Stillinger-Weber (force field) run on Cd4ZnSTe4 in Cm finished: frequency of the lowest Γ-point optical mode (negative values denote imaginary frequencies) = 57.26 cm⁻¹
r²SCAN run on RbBeAs in P63/mmc, on the lattice of RbBeP finished: theoretical Eg (direct) = 0.988 eV
PBEsol run on LaPtPb2Si in I4mm, No. 107 finished: frequency of the lowest Γ-point optical mode (negative values denote imaginary frequencies) = 48.56 cm⁻¹
BEEF-vdW run on SnAu2SbBi2 in Cm, No. 8 finished: enthalpy of formation = 0.00 eV atom⁻¹